Crystal; Symmetry; Case; Theory; Remark; Result
orthorhombic W3MoSi8; Pmmm, no. 47; Ge-for-Si substitution (next to 1 Mo, 5 Si and 4 W), substituted fraction x = 1/16; RPBE; doubtful: it includes the strain energy of another functional's geometry; substitution energy E_sub 0.86 eV
SiGe3As4O2; P1; -; MACE-MPA-0 (machine-learned potential); -; atomic volume 22.1 Å3/atom
orthorhombic CdMgAl2Ga2O8; Imm2, no. 44; -; DFT-LDA; -; effective mass of electrons 0.30 m0
trigonal CoI2 (cobaltous iodide); P-3m1, no. 164; two-dimensional structure, 1 ML; DFT-LDA; -; "average DOS within approximately ±0.2 eV of the Fermi level 1.193 states/eV per atom; electron spin polarization in an energy window around EF 49.19 %; largest local magnetic moment (spin contribution) 0.919 μB"